Computed values

- spinel CaY$_2$S$_4$: r2SCAN+rVV10 (remark: without LO-TO splitting) highest-frequency Γ mode without LO–TO splitting 329 cm⁻¹
- Tl(H2)(SH) (Pmc21): r2SCAN+rVV10 (remark: without LO-TO splitting) highest-frequency Γ mode without LO–TO splitting 4316 cm⁻¹